Computed values

1. Au4 cluster adsorbed on clean NiAl(110), lowest-energy 3D or upright configuration: r2SCAN+rVV10 shortest Au-Au internuclear distance in the cluster 2.69 Å, nearest-neighbour distance to surface Ni 2.51 Å, cluster net charge from Bader analysis -2.18 e, sum of the Hirshfeld spin moments of the cluster atoms 0.0 μB, adhesion energy from a single-point free-cluster reference at the supported geometry (positive if bound) 8.93 eV